Calculated properties

GGA-PBEsol run on InN4Sc2Y (#139) finished: effective mass of electrons = 0.30 m₀
optB86b-vdW run on BiGeSbTe4 (#160) finished: effective mass of electrons = 0.10 m₀
revPBE run on pyrochlore lanthanum hafnate (#227) (remark: doubtful) finished: effective mass of electrons = 2.91 m₀
r2SCAN+D3(BJ) run on MoS4Te4W3 (#6) finished: effective mass of electrons = 0.54 m₀